First-principles data

PW6B95-D3(BJ)//ωB97X-D3(BJ) gives the gas-phase formation of RhHCl2 and GeH3Cl from RhCl3 and GeH4 via ligand exchange (remark: not checked against measurements; a ground state's spin is unsure; a lower saddle may exist) a relative enthalpy ΔH of the singlet TS in step 2 of 2 at 298 K (separated reactants as zero) of -83.6 kJ mol⁻¹.

HSE06 ΔSCF on r²SCAN+rVV10 geometries predicts that a surface Hf atom (bonded to 6 O, and to N of the adsorbate; 1.8 Å below the adsorbate-free surface's top heavy atom; one of 2 alike) beside the adsorbed product of the step O-H* + Ga(NMe2)3 → O-Ga(NMe2)2* + HNMe2 on hydroxylated monoclinic HfO2(-111), with 2.3 terminal OH and 2.3 bridging OH per nm² (coverage 0.76 per nm²) (remark: its lab check passed, but had no case like this; the product may have lower forms; less sure for a transition metal in a compound) has a Hf 4f7/2 BE shift from the substrate signal of 0.11 eV.